ScSbSe₂Te [R3m] was studied in PET-MAD-S 1.6+D3(BJ) (machine-learned potential), where its V/N equals 26.7 Å^3/atom.

Sn₂Cu₃Ni₃ [Pmm2] (+1% biaxial strain parallel to (100)) was studied in DFT (PBEsol), where its V/N equals 13.2 Å^3/atom.

Zr₂SnCGe₂ [P3m1] was studied in rev-vdW-DF2, where its V/N equals 21.7 Å^3/atom.

Pt2GeSi [Pmn21] (-0.5% biaxial strain in the (010) plane) was studied in DFT (PBE), where its V/N equals 16.1 Å^3/atom.